We ran DD-r²SCANH with spin-orbit coupling on KNb3O8 (P21/m) and found that its lowest direct band-to-band transition energy minus band gap in DD-r2SCANH is 0.32 eV. When Na2BaNiAl20TiO35 (P-1) is calculated with r²SCAN, the total magnetic moment per atom is 0.00 μB/atom. When ScAl (R-3m, No. 166) is calculated with r²SCAN, the ΔHf is -0.41 eV per atom. We ran r²SCAN+rVV10 on ThSnTe3 (Pnma, No. 62) and found that its average volume per atom is 39.1 Å3/atom.